First-principles data

Formula & Symmetry & Functional & Remark & Mixing energy relative to Sn$_3$GeTe$_4$ and Sn$_3$GeSe$_4$ in the P4/mmm structure [meV per atom] \\
\hline
ordered Sn$_{0.75}$Ge$_{0.25}$Te$_{0.125}$Se$_{0.875}$ & I4/mmm & SG4 & doubtful: the cell and its end members may not have kept one structure & -2.068 \\